DFT results

compound; method; remark; result
H loss from cyclo[CH(O)CH2CH2CHCHCH]* to the surface, giving cyclo[CCHCH(O)CH2CH2CH]* + H*, on Ru(0001); rev-vdW-DF2; this method missed its lab check; activation barrier from the adsorbed reactant 0.54 eV
dissociation of adsorbed CFO into adsorbed CF and O on Rh(111); r2SCAN+rVV10//rev-vdW-DF2; "the same calculation in rev-vdW-DF2 missed its lab check; the slab's lower magnetic state isn't used"; activation barrier from the adsorbed reactant 1.56 eV
reaction Mo(C6H6)(CO)3* → Mo(cyclo[CCHCHCHCHCH])(CO)3* + H* on Mo(110); optB88-vdW//rev-vdW-DF2; "the same calculation in rev-vdW-DF2 missed its lab check; it probably has a faster way to split"; "activation barrier from the adsorbed reactant 1.22 eV; energy of the transition state relative to the gas-phase reactant -3.84 eV"
CCCC_ad → 2 C2_ad on Ir(111); optB88-vdW//rev-vdW-DF2; the same calculation in rev-vdW-DF2 missed its lab check; activation barrier from the adsorbed reactant 1.44 eV